Calculated properties

Hf1 Pt2 Se8 Sn1 (space group P2/m) by DFT-LDA (remark: doubtful: it includes the strain energy of another functional's geometry) → E_form -0.56 eV/atom
Sc1 Y4 (space group I4/m) by GGA-PBEsol → E_form 0.04 eV/atom
Li2ReBr6 (space group R-3) by r2SCAN+rVV10 (remark: not the ground state) → E_form -1.23 eV/atom
AgCl3 (space group R-3m) by HSE06 hybrid DFT → E_form -0.24 eV/atom